| formula | space group | method | compression modulus [GPa] |
|---|---|---|---|
| C8Si5Ti3 | P3m1, No. 156 | DFT-PBEsol | 197 |